Within PBEsol+D3, a freestanding sheet of indium monotelluride (two layers, turned 180°, Te over Te) is found to have an E_vac − E_CBM of 3.90 eV.
Within SCAN, Cr3Si-type Mo3Pt (remark: doubtful: it includes the strain energy of another functional's geometry) is found to have a ΔE_f of -0.16 eV/atom.
Within DFT (PBE), AlGaP2 (P-4m2) (2 + 2 superlattice) is found to have a Voigt–Reuss–Hill shear modulus of 49.17 GPa, a VRH Young's modulus of 122.4 GPa, a Voigt-Reuss-Hill Poisson ratio ν_VRH of 0.244, a hardness (Vickers, empirical estimate) of 7.425 GPa, a polycrystalline longitudinal elastic wave velocity v_l of 6.785 km s⁻¹ and a v_t (polycrystal) of 3.946 km s⁻¹.
intermetallic PtNiCu (#156) was studied in r²SCAN+rVV10, where its calculated electronic band gap equals 0.00 eV.
Ta3Nb3C2N4 (#25) (1 + 1 superlattice) was studied in PET-OMat-S (machine-learned potential), where its ΔE_f equals -0.91 eV/atom.
intermetallic Co6NiPd (#25) (1 + 1 superlattice) was studied in SevenNet-l3i5 (machine-learned potential), where its volume per atom equals 11.5 Å³ per atom.
intermetallic TaWMo (#42) was studied in r²SCAN+rVV10, where its density of states N(E) averaged over approximately E_F ± 0.4 eV equals 0.471 states/eV per atom.
Within DFT-LDA, BaSrHfSnO6 (#166) (2 + 2 superlattice) is found to have an effective mass of electrons of 0.36 m_e.